Calculated properties

Within r²SCAN, Sc₃Zn₃Al₂ (space group Cmcm) is found to have a V/N of 18.3 Å³/atom.

Within r²SCAN, V6GaAs (space group Pm-3) is found to have a 4s-projected electron count per As site in the occupied bands of 1.5, an occupied As 4s band center relative to the Fermi level of -12.51 eV, a 4p-projected electron count per As site in the occupied bands of 3.8 and an occupied As 4p band center relative to the Fermi level of -4.80 eV.

Cs₂GaNpBr₆ (space group C2/m) was studied in r2SCAN+U, where its cesium electric field gradient (Vzz) equals -2.23 ×10²¹ V/m², its electric field gradient asymmetry η at the cesium nucleus equals 0.54, its size of the Cs NMR quadrupolar coupling CQ equals 0.185 MHz, its highest nuclear quadrupole resonance frequency of cesium equals 0.038 MHz, its gallium electric field gradient (Vzz) equals 0.39 ×10²¹ V/m² and its electric field gradient asymmetry η at the gallium nucleus equals 0.52.

NaC₆O₂Br₄ (space group P2₁/c) was studied in r2SCAN+rVV10, where its bulk modulus B equals 18 GPa.